DFT results

r2SCAN with spin–orbit coupling gives Tl₂PdSe₂ in Pbam, No. 55 (remark: The undoped crystal's own electrons and holes change the coefficient by 10 μV/K or more up to 10²⁰ per cm³ at 300 K, up to 10²⁰ at 600 K and up to 10²¹ at 900 K, and the second set's often at heavier doping and lower temperature too. Those values, of which some even have their sign reversed, hang on the overlap, and on giving electrons and holes the same relaxation time. r2SCAN can close a real gap. HSE06 gives these bands a gap of 0.11 eV) a undoped conductivity over relaxation time (c, 300 K) of 17 ×10¹⁸ per Ω m s, a undoped conductivity over relaxation time (c, 600 K) of 22 ×10¹⁸ per Ω m s and a undoped conductivity over relaxation time (c, 900 K) of 31 ×10¹⁸ per Ω m s.